Calculated properties

Within HSE12, La4BiAs2Te [P2/m] is found to have a computed bandgap energy of 0.00 eV.
Ag2CrS2F [P-3m1] (spins up-up-down-down) was studied in M06-SX, where its computed bandgap energy equals 1.78 eV.
Within HSE06 hybrid DFT, Ni2Pt3CoSi3 [Imm2] (+0.5% uniaxial deformation along [001]) is found to have a computed bandgap energy of 0.00 eV.
Within rSCAN, RuSi2 [Fm-3m] is found to have a computed bandgap energy of 0.00 eV.
Pt2SnSTe4Se [Cm] (under +3% shear between [001] and [010]) was studied in HSE06+D3(BJ), where its computed bandgap energy equals 0.00 eV.
Within vdW-DF-cx, GaInFe2Mn4 [Pmmm] is found to have a computed bandgap energy of 0.00 eV.
Within HSE06+D3, C2H8N2 [P2_1/c] (at 2 GPa) is found to have a computed bandgap energy of 6.04 eV.
Within HISS, Ru4Pt5Rh [P4/mmm] (using the RhPt5Cu4 cell parameters) is found to have a computed bandgap energy of 0.00 eV.
Ga5NP4 [Imm2] (using the Ga5NAs4 cell parameters) was studied in HSE06 hybrid DFT, where its computed bandgap energy equals 0.84 eV.
Within HSE06 hybrid DFT, Pd3In [Pm-3m] (+1.6% uniaxial strain along [111], other dimensions held) is found to have a computed bandgap energy of 0.00 eV.
Within HISS, Ni2PtMo6 [P-3m1] is found to have a computed bandgap energy of 0.00 eV.
Within HISS, USbS [I4/mmm] is found to have a computed bandgap energy of 0.00 eV.
Within HSE06+D3, Al2Ca2Te5 [P-3m1] (+1.6% (0001) biaxial strain) is found to have a computed bandgap energy of 0.95 eV.
FeMnGe [P6_3/mmc] (at 9 GPa) was studied in r2SCAN meta-GGA, where its computed bandgap energy equals 0.00 eV.
NiPd2IrSi4 [Pm] was studied in N12-SX, where its computed bandgap energy equals 0.00 eV.
Re2Mo2S7Se [P3m1] (at 1 GPa) was studied in HSE06+D3(BJ), where its computed bandgap energy equals 0.00 eV.